DFT-r2SCAN run on TiZrPb₂O₆ [Fm-3m] finished: volume = 13.3 Å³/atom
DFT-PBE run on WReSe₄ [P-6m2] finished: calculated band gap = 0.00 eV
DFT-PBEsol run on Cr₅TaN₆ [P-6m2], +3% isotropic strain within the (0001) plane finished: density of states within about 0.4 eV of the Fermi level = 0.741 states/eV per atom
DFT-r2SCAN run on BiMn₂SrO₆ [I4mm], uniaxial strain ε = -2.4% along [100] finished: magnetic moment = 0.70 μB/atom
DFT-PBEsol run on NiPtFe₆ [P4/mmm], uniaxial strain ε = -0.5% along [100] finished: calculated band gap = 0.00 eV
DFT-PBE run on VCsO₂ [P4/mmm] (remark: not the ground state) finished: density of states within about 0.2 eV of the Fermi level = 0.875 states/eV per atom, mean Fermi velocity = 2.350 10⁵ m/s, spin polarisation near the Fermi level = 68.31 %, largest spin moment on one atom = 2.341 μB
DFT-PBEsol run on LuF₃ [P-3m1] finished: density = 7.298 g/cm³ [experiment: LuF3 (Pnma): density = 8.44 g/cm³]
DFT-HSE06 run on NiK₂F₆ [Fm-3m] finished: calculated band gap = 4.16 eV